bare TiN(100), Mo(CO)6 adsorbed on a full inhibitor layer of 1-octanethiol (bound by OctSH → C8H17S* + ½ H2; 5.6 per nm²), less one molecule per cell,, 1.78 nm² cell by transition-state theory on rev-vdW-DF2//r²SCAN+rVV10 (remark: not checked against measurements; its electronic state is in doubt; the reference layer relaxed to a lower form; with estimated vibrations) -> log10 of the rate constant of molecular desorption in s⁻¹ (150 °C) 12.5
amorphous HfO2 with 6.7 OH per nm², reaction O-H* + Hf(NMe2)4 → O-Hf(NMe2)3* + HNMe2 (Hf(NMe2)4 = tetrakis(dimethylamido)hafnium) at a full inhibitor layer of isopropanol (bound by iPrOH + OH* → C3H7O* + H2O; 5.0 per nm²), 1.19 nm² cell by rev-vdW-DF2//r²SCAN+rVV10 (remark: not checked against measurements; from a constrained structure, not a true saddle; one patch of a glass that a learned potential made) -> transition-state energy (relative to the separated reactants) 3.74 eV, activation barrier (from the adsorbed state) 4.37 eV, shift of the transition-state energy by the inhibitor (inhibited less uninhibited surface, each at its best site) 5.41 eV
bare W(110) slab, reaction Ta(NMe2)5 → Ta(NMe2)4* + NMe2* (Ta(NMe2)5 = pentakis(dimethylamido)tantalum) at a full inhibitor layer of butanethiol (bound by BuSH → C4H9S* + ½ H2; 6.1 per nm²), 1.48 nm² cell, gas at 10 Pa by transition-state theory on rev-vdW-DF2//r²SCAN+rVV10 (remark: not checked against measurements; a surface atom is drawn up, over an unknown barrier; from a constrained structure, not a true saddle; its electronic state is in doubt; with estimated vibrations) -> log10 of the rate constant of the reaction from the adsorbed state in s⁻¹ (250 °C) -94.6
α-cristobalite SiO2(101) with 4.9 Si-H per nm², reaction Si-H* + RuO4 → Si-(RuO4·H)*, 1.63 nm² cell by HSE06-D3(BJ)//r²SCAN+rVV10 (remark: r2SCAN+rVV10 missed its lab check on barriers) -> transition-state energy (relative to the separated reactants) 0.04 eV